* α-GeSe [Pnma], Sb on Se's site: r²SCAN+rVV10 d<sub>min</sub>(Sb–Ge), q = +1 2.69 Å, displacement of Sb from the lattice site in charge state +1 0.42 Å, d<sub>min</sub>(Sb–Ge), q = 0 2.69 Å, displacement of Sb from the lattice site in charge state 0 0.13 Å, d<sub>min</sub>(Sb–Ge), q = -1 2.68 Å, displacement of Sb from the lattice site in charge state -1 0.18 Å
* GeAsSe [Pnna], Sb on Se's site: HSE06 d<sub>min</sub>(Sb–Ge), q = +1 2.68 Å, displacement of Sb from the lattice site in charge state +1 0.75 Å, d<sub>min</sub>(Sb–Ge), q = 0 2.60 Å, displacement of Sb from the lattice site in charge state 0 0.38 Å, d<sub>min</sub>(Sb–Ge), q = -1 2.56 Å, displacement of Sb from the lattice site in charge state -1 0.35 Å